Task: estimate the DFT (r2SCAN) result for neutral Va_{Mo} in D022 MoNi₃ (in the molybdenum-rich limit, using a cell of 36 atoms).
Answer: formation energy 1.5 eV

Task: estimate the DFT (PBEsol) result for neutral In_{Au} in Ni₂AuIn (P4/mmm) (periodic cell with 32 atoms) (remark: doubtful: the average over energy may be far from the value at the Fermi level itself, and can even change the other way).
Answer: DOS near EF (about ±0.4 eV) 0.450 states/eV per atom

Task: estimate the HSE12s result for InAl3P2Sb2 (R3m).
Answer: theoretical widest gap in the density of states around EF 1.153 eV and theoretical E_LUMO − E_HOMO 1.153 eV

Task: estimate the SCAN+rVV10 result for the (110) surface of TiRhAs (F4̄3m) (4.1 Å slab).
Answer: ionization potential 4.3 eV

Task: estimate the DFT (r2SCAN) result for Cs₂PuO₂Br₄ (C2/m).
Answer: magnetization M 0.2 μB/atom

Q: What does PBE0 give for Cd substituting for In in Ba2RuInO6 (Fm-3m) (1 in 4) (remark: not the ground state)?
A: The theoretical widest gap in the density of states around EF is 1.946 eV, the theoretical E_LUMO − E_HOMO is 0.000 eV, the cell spin magnetic moment is 11 μ_B and the maximum site-projected spin moment is 2.131 μ_B.

Task: estimate the DFT (r2SCAN) result for a neutral As-on-Sb antisite (site 2 of 3) in In7GaAs5Sb3 (Pm) (32-atom cell).
Answer: mean outward displacement of first-shell atoms from the defect site -0.138 Å and largest displacement magnitude among host-lattice atoms 0.169 Å

Q: What does DFT (r2SCAN) give for neutral Cu_{As} in CuAsO₄ (I4̄) (supercell size: 24 atoms, reference: pure elements)?
A: The formation energy is 5.8 eV.